First-principles data

Q: What does HSEsol give for the (100) surface of Cs2CuAuCl2Br4 [I4/mmm] (3.7 Å film) (remark: doubtful: it includes the strain energy of another functional's geometry)?
A: The E$_{surf}$ is 0.13 J m-2.

Task: estimate the PBEsol+D3 result for the (010) surface of GaO [Immm] (4.0 Å film) (remark: doubtful: it includes the strain energy of another functional's geometry).
Answer: E$_{surf}$ 0.72 J m-2

Task: estimate the DFT (r2SCAN) result for the (010) face of orthorhombic In$_{3}$ZrHf$_{2}$ [Cmmm, no. 65] (13.1 Å film).
Answer: E$_{surf}$ 1.42 J m-2

Task: estimate the DFT (PBEsol) result for the (110) face of monoclinic Cu$_{4}$BaP$_{2}$ [C2/m, no. 12] (7.6 Å film).
Answer: E$_{surf}$ 0.96 J m-2

Task: estimate the MACE-MPA-0 (machine-learned potential) result for the (001) face of monoclinic Al$_{3}$LaO$_{6}$ [C2/c, no. 15] (5.4 Å film).
Answer: E$_{surf}$ 1.17 J m-2

Q: What does PET-OMAD-S (machine-learned potential) give for the (100) face of stannite CdAg$_{2}$GeSe$_{4}$ (11.7 Å film)?
A: The E$_{surf}$ is 0.51 J m-2.

Q: What does MACE-MPA-0 (machine-learned potential) give for the (100) face of tetragonal Ir$_{2}$SrSi$_{2}$ [P4/nmm, no. 129] (6.2 Å film)?
A: The E$_{surf}$ is 1.32 J m-2.

Task: estimate the GAM result for the (100) face of tetragonal In$_{2}$CuAsSe$_{2}$ [I$\bar{4}$m2, no. 119] (4.2 Å film) (remark: doubtful: it includes the strain energy of another functional's geometry).
Answer: E$_{surf}$ 0.24 J m-2

Task: estimate the hybrid DFT (HSE06) result for the (110) face of tetragonal ZnIr$_{3}$Fe$_{2}$ [P4/mmm, no. 123] (7.6 Å film) (remark: doubtful: it includes the strain energy of another functional's geometry).
Answer: E$_{surf}$ 2.25 J m-2

Q: What does DFT (LDA) give for the (110) face of tetragonal ScY$_{2}$Mg$_{3}$ [P4/mmm, no. 123] (5.2 Å film) (remark: doubtful: it includes the strain energy of another functional's geometry)?
A: The E$_{surf}$ is 1.10 J m-2.

Q: What does PET-MAD-S 1.6 (machine-learned potential) give for the (10$\bar{1}$0) face of beta-strontium cyanamide (5.7 Å film)?
A: The E$_{surf}$ is 1.19 J m-2.

Task: estimate the r²SCAN+rVV10 result for the (11$\bar{2}$0) face of rhombohedral CuNiBa$_{2}$ [R3m, no. 160] (4.3 Å film).
Answer: E$_{surf}$ 0.62 J m-2